{"formula": "AuRh3B", "sg": "R-3m", "xc": "DFT-r2SCAN", "avg. Bader vol. (Rh) [Å^3]": 14.4, "avg. Bader vol. (Au) [Å^3]": 17.9, "avg. Bader vol. (B) [Å^3]": 6.3}